GGA-PBEsol gives Sr3Ca3Ag4Zn2 (C2/m) an aggregate compressional wave velocity VP of 3.381 km/s, a S-wave velocity of the polycrystalline material of 1.811 km/s and a ΘD (elastic) of 203.0 K.

GGA-PBEsol gives intermetallic SrMgZn2Ga (#44) an aggregate compressional wave velocity VP of 4.037 km/s, a S-wave velocity of the polycrystalline material of 2.174 km/s and a ΘD (elastic) of 260.6 K.

GGA-PBEsol predicts that In4AuSb2As3 (#44) has an aggregate compressional wave velocity VP of 3.151 km/s, a S-wave velocity of the polycrystalline material of 1.080 km/s and a ΘD (elastic) of 118.2 K.

GGA-PBEsol gives Al6As5Sb (C222) an aggregate compressional wave velocity VP of 5.562 km/s, a S-wave velocity of the polycrystalline material of 3.120 km/s and a ΘD (elastic) of 358.8 K.